Simulation summary

Rb3Bi in P63/mmc, (0001) surface, 17.4 Å film by revPBE+D3(BJ) (remark: doubtful: it includes the strain energy of another functional's geometry) => surface energy 0.25 J/m2
Co2Cu in P2/m, (001) surface, 12.1 Å film by r²SCAN+rVV10 => work function 5.02 eV
HfZrZn, thin film exposing the (110) face, ca. 9 Å thick, outermost zinc exchanged for magnesium by LDA => work function 4.27 eV
Cd₃Zn₂S₃Se₂ in Cm, #8, Bi_{S} center (next to 1 Cd and 3 Zn), 1 of 9 replaced by PBEsol => substitution energy 2.94 eV
chalcopyrite silver gallium diselenide, (110) surface plane, 4.2 Å thick layer by PBE0@PBE => electron affinity 3.16 eV
Pt₄Se₅Te₃ in P3m1, #156, Bi_{Te} center (site 1 of 3), 1 of 9 replaced by MACE-MPA-0 (machine-learned potential) (remark: doubtful: it includes the strain energy of another functional's geometry) => substitution energy 0.20 eV
Cd₃SeTe₂ in P3m1, #156, neutral Cd_{Se} center, cell size N_atoms = 24 by PBE => mean outward shift of the defect site's first shell of neighbours 0.174 Å, largest shift of a host atom 0.388 Å
NbSn₂ in Fddd, #70, (010) surface plane, 7.4 Å thick layer by r²SCAN+rVV10 (remark: doubtful: it includes the strain energy of another functional's geometry) => surface energy 1.41 J/m2
In₅Al₂P₆As in Imm2, #44 by PBE => theoretical widest gap near the Fermi level 0.744 eV, theoretical gap between filled and empty levels 0.744 eV
manganese bismuth in P6₃/mmc, #194, Sb_{Bi} center, doped with 25% antimony by PBEsol (remark: doubtful) => density of states within about 0.4 eV of the Fermi level 0.759 states/eV per atom, spin polarisation near the Fermi level -23.83 %
H₄CdZnO₄ in P2/m, #10 by r2SCAN => theoretical smallest direct gap 2.608 eV
orthorhombic lead difluoride, (010) surface plane, 7.7 Å thick layer by HSE06@PBE => electron affinity 1.89 eV
silicon dioxide in R32, #155, Bi_{Si} center, 1 of 9 replaced by PBE => lattice constant c 7.909 Å, mean distance from the doped site to its 4 nearest neighbours 2.147 Å, change in volume per atom 3.792 %
Mo4TeSe7, sheet by PBE => mean distance to the nearest neighbour 2.557 Å, height between the outermost atoms 3.557 Å, lattice constant a 6.687 Å, mean distance from Se to its 3 nearest neighbours 2.543 Å, mean distance from Te to its 3 nearest neighbours 2.717 Å
rock-salt gallium(III) nitride, neutral Nᵢ center, cell size N_atoms = 32 by WC (remark: doubtful: the moment doesn't fit the electron count, so bands are partly filled on this k-mesh) => net spin moment of the cell 0.561 μB, largest spin moment on one atom 0.134 μB
barium monosilicide in Cmcm, #63, (001) surface plane, 6.1 Å thick layer by PBEsol => mean distance to the nearest neighbour 2.860 Å, distance between the film's outermost nuclei 4.597 Å, shortest distance between two atoms 2.366 Å
ScAlGa2O6 in R3 by PBEsol => mean electron effective mass 0.37 m_e
Ga4C3 in R-3m, (11-20) surface, 8.4 Å film by PBEsol => theoretical smallest direct gap 0.655 eV
HfSn2SiO8 in C2 by HSE06 => theoretical band gap 5.02 eV
WC-type niobium mononitride, Cl_{N} center, 1 of 18 replaced by SevenNet-0 (machine-learned potential) => substitution energy 3.25 eV
zinc-blende aluminium phosphide in F4̄3m, #216, (110) surface plane, 5.8 Å thick layer by HSE06@PBE => ionization energy 6.06 eV
Cd3HgSe2Te2 in P3m1, neutral Cd vacancy (site 3 of 3), 32-atom cell, from the pure elements by LDA => formation energy 2.29 eV
Nb₃Mo₄ in C2/m, #12, (001) surface plane, 14.2 Å thick layer by LDA (remark: doubtful: it includes the strain energy of another functional's geometry) => surface energy 3.45 J/m2
Ag₂TlInI₄ in I422, #97 by WC => theoretical band gap 0.71 eV